Ag2AsO4 in Fddd / r²SCAN / magnetisation: 0.12 T / spin polarisation at Fermi level: -99 %
CdC2O4 in P2_1/c / HSE06 / computed band gap: 5.1 eV
Sc6Ru5Pt in Immm / r²SCAN / permittivity at 633 nm (ε1): 2.9 / permittivity at 633 nm (ε2): 13
La5B2N6 in C2/m / r²SCAN / bulk modulus: 135 GPa
Sr2MnCrO6 in P4/mmm / r2SCAN+U / mean Bader basin volume (Sr): 14.7 Å³ / mean Bader basin volume (Mn): 6.5 Å³ / mean Bader basin volume (Cr): 6.7 Å³ / mean Bader basin volume (O): 11.3 Å³
La2PdSn8 in P4/mmm / r²SCAN / volume: 26 Å³/atom
SrCa2Se3 in Immm / r2SCAN+rVV10 / elastic constant (C11): 95.0 GPa / elastic constant (C12): 17.6 GPa / elastic constant (C13): 40.8 GPa / elastic constant (C22): 117 GPa / elastic constant (C23): 17.6 GPa / elastic constant (C33): 95.5 GPa
Rh5Ga4Ge in P4/mmm / r²SCAN / states at the Fermi level per eV per atom of its element (Rh 4d): 0.47 / states at the Fermi level per eV per atom of its element (Ga 4s): 0.050 / states at the Fermi level per eV per atom of its element (Ga 4p): 0.14 / states at the Fermi level per eV per atom of its element (Ge 4s): 0.076 / states at the Fermi level per eV per atom of its element (Ge 4p): 0.25
TaCrPd6 in P4/mmm / r²SCAN / magnetic moment: 0.0 μB/atom
Sc5NiTe2 in Pbam / r²SCAN / mean Bader basin volume (Sc): 13.9 Å³ / mean Bader basin volume (Ni): 31.6 Å³ / mean Bader basin volume (Te): 37.3 Å³
Mn2GaC in R-3m / r²SCAN / states at the Fermi level per eV per atom of its element (Mn 3d): 0.45 / states at the Fermi level per eV per atom of its element (Ga 4s): 0.007 / states at the Fermi level per eV per atom of its element (Ga 4p): 0.093 / states at the Fermi level per eV per atom of its element (C 2p): 0.027
Na2Pb(CO3)2 in R-3 / r²SCAN / electrons per atom (filled shells, Pb 6s): 1.9 / band centre from the valence band top (filled shells, Pb 6s): -5.35 eV / electrons per atom (filled shells, Pb 6p): 0.8 / band centre from the valence band top (filled shells, Pb 6p): -4.18 eV / electrons per atom (filled shells, C 2p): 1.4 / band centre from the valence band top (filled shells, C 2p): -6.05 eV
BiAl2Se4 in P4/nnc / r2SCAN+rVV10 / mean Bader basin volume (Bi): 29.4 Å³ / mean Bader basin volume (Al): 6.1 Å³ / mean Bader basin volume (Se): 36.2 Å³
Cs6OS2 in P2_1/c / r2SCAN+rVV10 / electron density of states mass: 0.45 m_e / effective density of conduction states at 300 K: 7.6e+18 per cm³ / distance to the next conduction band: 0.34 eV / hole mass: 3.6 m_e / hole density of states mass: 8.3 m_e / effective density of valence states at 300 K: 6e+20 per cm³
PdP2S6 in C2 / r2SCAN+rVV10 shifted to the HSE06 gap / refractive index at 589 nm (along b): 3.43 / refractive index at 589 nm (at 29° from c): 3.51 / refractive index at 589 nm (at 46° from a): 3.83
Ca2La2Rh3 in R-3m / r²SCAN (remark: metallic, and in good metals electrons carry most of the heat) / bulk over shear modulus: 3.67 / longitudinal sound speed: 3.55 km/s / transverse sound speed: 1.59 km/s / mean sound speed: 1.79 km/s / Debye temperature: 184 K / minimum lattice thermal conductivity: 0.45 W/(m K)
C15 LaMg2 in Fd-3m / r²SCAN / shear modulus: 21.9 GPa / Young's modulus: 54.9 GPa / Poisson ratio: 0.26 / density: 3.67 g/cm³ / hydrostatic bulk modulus: 37.4 GPa / universal anisotropy index: 0.14 [measured: density 3.677 g/cm³]
RhPd2 in I4/mmm / r²SCAN / site moments (Rh): 1.31 μB / site moments (Pd): 0.50 μB
SmVO4 in I41/a / r2SCAN shifted to the HSE06 gap / refractive index at 589 nm (across c): 2.24 / refractive index at 589 nm (along c): 2.13
Y3Mg3Ag2Al in P-62m / r²SCAN / states at the Fermi level per eV per atom of its element (Y 4d): 1.08 / states at the Fermi level per eV per atom of its element (Ag 4d): 0.042 / states at the Fermi level per eV per atom of its element (Al 3p): 0.74
FrPbF5 in Imma / r²SCAN / hole mass (along b): 2.0 m_e / hole mass (along c): 2.2 m_e / hole mass (along a): 4.9 m_e
Pd2Cu8Zn in P-1 / r²SCAN / mean Bader charge (Pd): -0.41 e / mean Bader charge (Cu): 0.06 e / mean Bader charge (Zn): 0.33 e
CaY2SnO6 in R3 / HSE06 / computed band gap: 5.3 eV
LiInAlBr5 in C2/c / r2SCAN+rVV10 / volume: 30 Å³/atom
TaRh2 in Pnma / r²SCAN / states at the Fermi level per eV per atom of its element (Ta 5d): 0.34 / states at the Fermi level per eV per atom of its element (Rh 4d): 0.36
TlMo6Se8 in R-3 / r²SCAN / wavelength (dip in reflectance): 470 nm / reflectance (dip in reflectance): 38 %
Cu2ZrSeS2 in C2/m / r²SCAN / bulk modulus: 52 GPa
Ti2NbB4 in Immm / r²SCAN / computed band gap: 0.0 eV
BaCd2AsP in P3m1 / r2SCAN+rVV10 / hole mass (in the ab plane): 0.31 m_e / hole mass (along c): 0.69 m_e
Ca3YB24 in Cmmm / r²SCAN / daylight through a 10 nm film: 76 % / width of hyperbolic range: 0.00 eV / mean interband ε2 from 800 to 2500 nm: 2.3
Ti3Ni2Pt in P2/m / r²SCAN / states at the Fermi level: 0.81 per eV per atom
CsAgZnI4 in P2_1/m / r2SCAN+rVV10 / electrons per atom (filled shells, Cs 5p): 6.0 / band centre from the valence band top (filled shells, Cs 5p): -7.94 eV / electrons per atom (filled shells, Ag 4d): 9.9 / band centre from the valence band top (filled shells, Ag 4d): -2.63 eV / electrons per atom (filled shells, Zn 3d): 10 / band centre from the valence band top (filled shells, Zn 3d): -6.48 eV